When a gain peak (mostly the symmetric C-H stretch of CH3 bonded to In) in the infrared difference spectrum (after less before, reacting groups only, field normal to the surface, 20 cm-1 line width) of the step Hf-O-H* + InMe3 → Hf-O-InMe2* + CH4 (earlier: HfCl4 binds at O-H and loses Cl as HCl, then H2O replaces the grafted group's Cl with OH, releasing HCl (three times)) on α-cristobalite SiO2(101) with a single-silanol density of 4.9 nm⁻² (supercell cross-section 1.6 nm²) is calculated with r²SCAN+rVV10 (remark: not checked against measurements; the product may have lower forms), the IR intensity gained per cell (single-line equivalent at equal height) is 10 km/mol.